tetragonal perovskite PbTiO3
functional: HSE06
calculated E_g^dir: 3.926 eV